Calculated properties

Calculations on Hf4IrAg (#123) with r2SCAN yield a formation energy of -0.41 eV per atom.
With r2SCAN+rVV10, we obtain for K2TlInTe4 (#121) a formation energy of -0.77 eV per atom.
Calculations on CsMgScI6 (#149) with r2SCAN+rVV10 yield a formation energy of -1.41 eV per atom.
With r2SCAN, we obtain for Mg4Pd7Ga6 (#229) a formation energy of -0.61 eV per atom.
Calculations on Rb3Tl2Br9 (#164) with r2SCAN+rVV10 yield a formation energy of -1.21 eV per atom.
Calculations on CsI2 (C2/m) with r2SCAN+rVV10 yield a formation energy of -1.19 eV per atom.
With r2SCAN, we obtain for ScPdZnGa (#216) a formation energy of -0.62 eV per atom.
Calculations on CoPtSbO6 (#163) with r2SCAN+U yield a formation energy of -1.13 eV per atom.
With r2SCAN, we obtain for Pd8Sb2P (C2/m) a formation energy of -0.44 eV per atom.
With r2SCAN, we obtain for BaSr2 (#63) a formation energy of -0.05 eV per atom.
With r2SCAN, we obtain for Ba5Rh3 (#193) a formation energy of -0.16 eV per atom.
With r2SCAN, we obtain for Hf2Fe5GaB2 (Pbam) a formation energy of -0.29 eV per atom.
Calculations on SrCoNpO5 (C2/c) with r2SCAN+U yield a formation energy of -2.68 eV per atom.
Calculations on Rh3PuO6 (#65) with r2SCAN yield a formation energy of -1.60 eV per atom.
With r2SCAN+U, we obtain for Mn2(HPO3)F2 (#62) a formation energy of -2.32 eV per atom.
Calculations on BaIr2Al2 (#129) with r2SCAN yield a formation energy of -0.66 eV per atom.
With r2SCAN, we obtain for EuP5O14 (#14) a formation energy of -2.44 eV per atom.
Calculations on Rb2KTbF6 (#14) with r2SCAN yield a formation energy of -3.58 eV per atom.
With r2SCAN, we obtain for NbVRu (P4/nmm) a formation energy of -0.26 eV per atom.
With r2SCAN+rVV10, we obtain for La4BiAs2Te (P2/m) a formation energy of -1.74 eV per atom.
Calculations on TiMnIrAl (I-4m2) with r2SCAN yield a formation energy of -0.74 eV per atom.
With r2SCAN, we obtain for Ca6N3Br2Cl (#164) a formation energy of -1.70 eV per atom.
Calculations on Rb2NaPuBr6 (#14) with r2SCAN+rVV10 yield a formation energy of -1.96 eV per atom.
Calculations on YMgCu2 (Fm-3m) with r2SCAN yield a formation energy of -0.17 eV per atom.
Calculations on NaSc(HPO4)2 (Cc) with r2SCAN yield a formation energy of -2.46 eV per atom.
With r2SCAN+U+rVV10, we obtain for KCu2HfBr8 (P-1) a formation energy of -1.16 eV per atom.
Calculations on Ti5Ru4Au (#123) with r2SCAN yield a formation energy of -0.72 eV per atom.
Calculations on K3Mg2H7 (I4/mmm) with r2SCAN yield a formation energy of -0.35 eV per atom.
When (NH4)2SnCl6 (Fm-3m) is measured, the formation enthalpy is -1237 kJ/mol, or -0.7542 eV/atom (single crystal, 298 K). Calculations on panichiite ((NH4)2SnCl6) with r2SCAN+rVV10 yield a formation energy of -0.90 eV per atom.
Calculations on SiAs (#166) with r2SCAN+rVV10 yield a formation energy of -0.10 eV per atom.
Calculations on Tm2Cu2In (#127) with r2SCAN yield a formation energy of -0.47 eV per atom.
With r2SCAN, we obtain for RbK(BH4)2 (R-3m) a formation energy of -0.45 eV per atom.